[DFT-r2SCAN] Sm3BiO6 in Ia-3: E_f = -3.10 eV/atom
[r²SCAN+D4] Ta4TeSe in P4mm: E_f = -0.39 eV/atom